Computed values

Q: What does RPBE on r²SCAN geometries give for vacancy-assisted Fe migration in AlIr (space group #221) (on Ir's site, paired with a vacancy of Ir)?
A: The m_Fe at the TS is 0.57 μ_B.